compound & case & theory & remark & core-level Zn 2p3/2 binding-energy shift (relative to the substrate's own line) [eV] \\
\hline
hydroxylated wurtzite ZnO(0001) with a bridging OH density of 5.6 × 10¹⁴ cm⁻² & surface Zn atom (bonded to 3 O, and to N of the adsorbate; 1.1 Å below the adsorbate-free surface's top heavy atom) beside the adsorbed product of the step O-In(NMe2)2* + H2O → O-In(NMe2)(OH)* + HNMe2 (earlier: In(NMe2)3 monomer binds at O-H and loses NMe2 as HNMe2), at a coverage of 0.92/nm² & PBEsol ΔSCF on r²SCAN+rVV10 geometries & its lab check passed, but had no case like this; the slab has an unscreened polarization field; the slab's own field lowers the top's lines by roughly 0.2 eV against the substrate's; the product may have lower forms & 0.18 \\